Simulation summary

crystal & case & functional & remark & result \\
\hline
a-HfO2 slab with 6.7 surface OH per nm² & reaction O-H* + InMe3 → O-InMe2* + CH4 (InMe3 = trimethylindium) at a full inhibitor layer of aniline (bound by aniline + OH* → C6H6N* + H2O; 4.2 per nm²), 1.19 nm² cell & optB88-vdW//r²SCAN+rVV10 & not checked against measurements; one patch of a glass that a learned potential made & transition-state level, with the zero of energy at the separated reactants 0.72 eV; activation energy from the adsorbed state 1.47 eV; change in transition-state energy due to the inhibitor (inhibited − uninhibited, most favorable site on each) 1.46 eV; ΔE, separated reactants → adsorbed products -1.02 eV; ΔE, separated reactants → separated products -1.53 eV \\
bare (110) face of tungsten & reaction Hf(NMe2)4 → C8H23HfN4* + H* (by C-H scission; Hf(NMe2)4 = tetrakis(dimethylamido)hafnium) at a full inhibitor layer of dichlorodimethylsilane (bound by SiMe2Cl2 → SiC2H6* + 2 Cl*; 2.0 per nm²), 1.48 nm² cell & rev-vdW-DF2//r²SCAN+rVV10 & not checked against measurements; the inhibitors move aside, over an unknown barrier & transition-state level, with the zero of energy at the separated reactants -0.10 eV; activation energy from the adsorbed state 0.54 eV; change in transition-state energy due to the inhibitor (inhibited − uninhibited, most favorable site on each) 2.94 eV; ΔE, separated reactants → adsorbed products -0.67 eV \\
clean TiN(100) surface & reaction MoO2Cl2 → MoO2Cl2* (between the inhibitors) at a full inhibitor layer of p-toluidine (bound by toluidine → C7H8N* + ½ H2; 5.6 per nm²), less one molecule per cell,, 1.78 nm² cell & r²SCAN+rVV10 & not checked against measurements; the top may be a constrained point on the way into the layer & transition-state level, with the zero of energy at the separated reactants 0.84 eV; activation energy from the adsorbed state 1.42 eV \\
a-Al2O3 slab with 7.2 surface OH per nm² & reaction O-H* + MoO2(acac)2 → O-MoO2(acac)* + Hacac (MoO2(acac)2 = bis(acetylacetonato)dioxomolybdenum) at a full inhibitor layer of bis(dimethylamino)dimethylsilane (bound by SiMe2(NMe2)2 + H* → SiC4H12N* + C2H7N; 1.8 per nm²), 1.11 nm² cell & r²SCAN+rVV10 & not checked against measurements; a higher saddle may lie on the way; an unconfirmed saddle; one patch of a glass that a learned potential made; the slab has a lower form & transition-state level, with the zero of energy at the separated reactants 0.02 eV \\
bare (0001) face of ruthenium & reaction Si(OH)(OtBu)3 → C12H27O4Si* + H* (by O-H scission; Si(OH)(OtBu)3 = tris(tert-butoxy)(hydroxy)silane) at a full inhibitor layer of butanethiol (bound by BuSH → C4H9S* + ½ H2; 5.7 per nm²), less one molecule per cell,, 1.57 nm² cell & optB88-vdW//r²SCAN+rVV10 & not checked against measurements; a structure isn't fully relaxed; a surface atom is drawn up, over an unknown barrier; from a constrained structure, not a true saddle; the inhibitors move aside, over an unknown barrier & transition-state level, with the zero of energy at the separated reactants 5.08 eV; activation energy from the adsorbed state 6.12 eV; change in transition-state energy due to the inhibitor (inhibited − uninhibited, most favorable site on each) 6.17 eV \\
amorphous SiO2 with 4.1 OH per nm² & reaction Mo(MeCp)(CO)2(NO) → Mo(MeCp)(CO)(NO)* + CO (Mo(MeCp)(CO)2(NO) = dicarbonyl(methylcyclopentadienyl)(nitrosyl)molybdenum) at a full inhibitor layer of acetic acid (bound by AcOH + OH* → C2H3O2* + H2O; 3.4 per nm²), 1.45 nm² cell & ωB97M-V//r²SCAN+rVV10 & not checked against measurements; an unconfirmed saddle; one patch of a glass that a learned potential made; the slab has a lower form & transition-state level, with the zero of energy at the separated reactants 0.93 eV; activation energy from the adsorbed state 1.73 eV; change in transition-state energy due to the inhibitor (inhibited − uninhibited, most favorable site on each) 0.43 eV \\
bare (110) face of molybdenum & reaction [C3H4F3S]* + MoO2Cl2 → Cl* + [C3H4F3S]MoO2Cl at a full inhibitor layer of CF3C2H4SH (bound by CF3C2H4SH → C3H4SF3* + ½ H2; 5.9 per nm²), 1.54 nm² cell & rev-vdW-DF2//r²SCAN+rVV10 & not checked against measurements; the top may be a constrained point on the way into the layer & transition-state level, with the zero of energy at the separated reactants 3.50 eV \\
bare cubic TaN(100), distorted & reaction Ta(NMe2)5 → Ta(NMe2)4* + NMe2* (Ta(NMe2)5 = pentakis(dimethylamido)tantalum) at a full inhibitor layer of acetic acid (bound by AcOH → C2H3O2* + ½ H2; 5.2 per nm²), less one molecule per cell,, 1.54 nm² cell & r²SCAN+rVV10 & not checked against measurements; from a constrained structure, not a true saddle; the ideal slab's distortion is peculiar to this cell & transition-state level, with the zero of energy at the separated reactants 0.44 eV; activation energy from the adsorbed state 1.65 eV; change in transition-state energy due to the inhibitor (inhibited − uninhibited, most favorable site on each) 3.17 eV \\
bare Cu(111) & reaction Ir(MeCp)(chd) → Ir(chd)* + MeCp* (Ir(MeCp)(chd) = (1,3-cyclohexadiene)(methylcyclopentadienyl)iridium) at a full inhibitor layer of aniline (bound by aniline → C6H6N* + ½ H2; 5.4 per nm²), 1.48 nm² cell & r²SCAN+rVV10 & not checked against measurements; a surface atom is drawn up, over an unknown barrier; from a constrained structure, not a true saddle & transition-state level, with the zero of energy at the separated reactants 3.26 eV; activation energy from the adsorbed state 3.78 eV; change in transition-state energy due to the inhibitor (inhibited − uninhibited, most favorable site on each) 3.30 eV \\
bare (111) face of platinum & reaction [C4H7O]* + MoCl5 → Cl* + [C4H7O]MoCl4* at a full inhibitor layer of butanal (bound by butanal → C4H7O* + ½ H2; 5.4 per nm²), 1.67 nm² cell & r²SCAN+rVV10 & not checked against measurements; an unconfirmed saddle; the reference layer relaxed to a lower form & transition-state level, with the zero of energy at the separated reactants 0.53 eV \\
hydroxylated w-ZnO(0001) with 5.6 bridging OH nm⁻² & reaction O-[C3H9Si]* + HfCl4 → O-HfCl3* + [C3H9Si]Cl at a full inhibitor layer of (dimethylamino)trimethylsilane (bound by SiMe3(NMe2) + H* → SiC3H9* + C2H7N; 2.8 per nm²), less one molecule per cell,, 1.44 nm² cell & rev-vdW-DF2//r²SCAN+rVV10 & not checked against measurements; an unconfirmed saddle; the polar slab has an unscreened field & transition-state level, with the zero of energy at the separated reactants -0.84 eV; activation energy from the adsorbed state 2.32 eV \\
amorphous Si3N4 with 4.3 NH2 and 4.3 NH per nm² & reaction [C6H5O]* + Hf(NMe2)4 → NMe2* + [C6H5O]Hf(NMe2)3 (Hf(NMe2)4 = tetrakis(dimethylamido)hafnium) at a full inhibitor layer of phenol (bound by phenol → C6H5O* + H*; 1.7 per nm²), 1.16 nm² cell & rev-vdW-DF2//r²SCAN+rVV10 & not checked against measurements; from a constrained structure, not a true saddle; its edge-sharing tetrahedra may be unusually reactive; one patch of a glass that a learned potential made; the slab has a lower form & transition-state level, with the zero of energy at the separated reactants 1.03 eV; activation energy from the adsorbed state 2.01 eV \\
OH-terminated wz-CoO(0001), 5.7 bridge-bonded OH per nm², a model for cobalt's native oxide & reaction Ru(tmm)(CO)3 → C7H5O3Ru* + H* (by C-H scission, and then H2O leaves to the gas; Ru(tmm)(CO)3 = tricarbonyl(trimethylenemethane)ruthenium) at a full inhibitor layer of aniline (bound by aniline + OH* → C6H6N* + H2O; 3.6 per nm²), less one molecule per cell,, 1.40 nm² cell & r²SCAN+rVV10 & not checked against measurements; an unconfirmed saddle & transition-state level, with the zero of energy at the separated reactants 0.42 eV; activation energy from the adsorbed state 1.11 eV; change in transition-state energy due to the inhibitor (inhibited − uninhibited, most favorable site on each) 0.19 eV \\
(0001)-oriented hexagonal La2O3 with a hydroxyl-terminated surface carrying 10.0 OH sites per nm² & reaction O-H* + HfCl4 → O-HfCl3* + HCl at a full inhibitor layer of aniline (bound by aniline + OH* → C6H6N* + H2O; 3.3 per nm²), 1.20 nm² cell & HSE06-D3(BJ)//r²SCAN+rVV10 & not checked against measurements; from a constrained structure, not a true saddle; the slab has a lower form; the surface has many forms, and lower ones may exist & transition-state level, with the zero of energy at the separated reactants 0.44 eV; activation energy from the adsorbed state 1.29 eV; change in transition-state energy due to the inhibitor (inhibited − uninhibited, most favorable site on each) 3.18 eV \\